Calculated properties

Formula, System, Theory, Remark, "Trap energy E_T − E_v in GaAs band-edge reference, vertical transition -4 → -3 [eV]", Energy gained by relaxing the defect in charge state -3 from the geometry of charge state -4 [eV], "Total mass-weighted displacement, -3/-4 [amu^½ Å]"
V_As near the HfO2/GaAs(001) interface (Ga-terminated GaAs), "1.8 Å into the GaAs from interface 1, the upper cation-terminated (001) face of GaAs against HfO2, at a site bonded to 4 Ga", HSE06, one site in one model; one charge is only metastable; the defect moves or rebonds away from this site; not converged with the cell's size; this method missed its lab check; includes rebonding, 1.57, 0.68, 30.1